Q: What does ωB97M-V//r²SCAN+rVV10 give for WCl5 adsorbate on a hydroxylated monoclinic HfO2(-111) surface with terminal and bridging OH coverages of 2.3 and 2.3 per nm², respectively (coverage 0.76 per nm², reacted: split into WCl4 (on Hf and O) and Cl (on Hf), 1 W-Cl bond opened) (remark: not checked against measurements; other products may be lower)?
A: The adsorption energy with surface reaction, referenced to the gas-phase molecule (exothermic negative) is -3.80 eV.